La6RuIr2Au (R3, rhombohedral)
functional: r2SCAN
ε″ (interband, 3 eV): 14
ε″ (interband, 5 eV): 6.8

Fe3Al4 (I4/mmm)
functional: r2SCAN
average QTAIM charge of Fe: -1.52 e
average QTAIM charge of Al: 1.14 e

KSnS4 (P2_1/c, monoclinic)
functional: r2SCAN+rVV10
distance between nearest sulfur atoms: 2.04 Å
minimum Sn–S interatomic distance: 2.40 Å
minimum K–S interatomic distance: 3.16 Å

Y3RuPd2 (P4/mmm)
functional: r2SCAN
partial DOS of Y 4d states at E_F per eV and Y atom: 0.47
partial DOS of Ru 4d states at E_F per eV and Ru atom: 0.30
partial DOS of Pd 4d states at E_F per eV and Pd atom: 0.14

Rh2MoIn (P4/mmm, tetragonal)
functional: r2SCAN
mean atomic volume: 15 Å3/atom

AgMg(CO3)2 (P-1, triclinic)
functional: r2SCAN
Pugh's ratio B/G: 2.12
longitudinal wave velocity: 6.14 km/s
shear wave velocity: 3.31 km/s
average elastic wave velocity v_m: 3.69 km/s
Debye temp.: 504 K
minimum lattice thermal conductivity: 1.5 W/mK

Na4NpO2(CO3)3 (Cc, monoclinic)
functional: r2SCAN+U
average QTAIM charge of Na: 0.90 e
average QTAIM charge of Np: 2.87 e
average QTAIM charge of C: 2.37 e
average QTAIM charge of O: -1.23 e

Rb4PbU3O12 (Im-3m)
functional: r2SCAN
average QTAIM charge of Rb: 0.86 e
average QTAIM charge of Pb: 1.48 e
average QTAIM charge of U: 2.97 e
average QTAIM charge of O: -1.15 e